First-principles data

- (20-21) GB in Ru: r2SCAN (on a learned potential's structure, lead ang: 30, mesh ang: 28, transmission mesh ang: 130) specific resistance 0.476 fΩ m²